Calculated properties

- CaAg₆Ge₂ (P4/mmm): r2SCAN meta-GGA density 8.050 g/cm³, mean distance to the nearest neighbour 2.704 Å, lattice constant a 4.358 Å, lattice constant c 9.044 Å, mean distance from the Ge site to its 5 nearest neighbours 2.576 Å